Simulation summary

We ran binary-encounter-Bethe (BEB) theory on G0W0 levels//ωB97X-D3(BJ) on gaseous BH2(CO) (name: carbonyldihydridoboron) (remark: not checked against measurements) and found that its 70 eV total electron ionisation (EI) cross-section is 5.61 Å², its 100 eV total electron ionisation (EI) cross-section is 5.56 Å², its 200 eV total electron ionisation (EI) cross-section is 4.52 Å², its 500 eV total electron ionisation (EI) cross-section is 2.72 Å² and its 1000 eV total electron ionisation (EI) cross-section is 1.66 Å².

We ran PBE0-D3(BJ)/SMD//B3LYP-D4 on HCl-induced cleavage of the In-O bond in the In(OH)₂(H₂O)-OGa(OH)₂(H₂O) cluster model of an In, Ga, Zn or Sn oxide (e.g. IGZO or ITO), in aqueous solution (3 extra explicit H2O, [preassociated etchant] = 1 M, via initial coordination of the entering group to the metal) (remark: this method missed its lab check; the metal has fewer neighbors than in many solids, so may react far more easily than its film; the metal may hold too few waters; ωB97M-V's barriers on metals are below measured ones; forms with a further bridge, which can be much lower, were left out) and found that its maximum Gibbs energy rise from the reactants or any minimum to a later transition state at 25 °C is 30.3 kJ/mol and its log10 of the Eyring rate constant per bond (s⁻¹) at 25 °C and 1 M preassociated etchant is 7.5.

We ran RPBE//rev-vdW-DF2 on SiH₂I₂ adsorbed on silicon-terminated RhSi(011) with the MnP structure (lattice axes b < a < c) and a precoverage of 12.6 Si per nm² (lateral cell area: 1.58 nm²) (remark: the same calculation in rev-vdW-DF2 missed its lab check on clean surfaces; an adsorbed state may be short-lived; it may split as it lands; the search may have missed a lower arrangement of the layer; it binds differently on the clean surface) and found that its adsorption energy difference from the bare surface (positive if weaker) is 0.01 eV.

When the surface step CHCHCCHCH* + O* → CHCHCCHC* + OH* on the (100) face of iridium is calculated with r2SCAN+rVV10//rev-vdW-DF2 (remark: the same calculation in rev-vdW-DF2 missed its lab check; a lower minimum lies just before the saddle), the activation energy relative to the separately adsorbed reactants is 0.68 eV.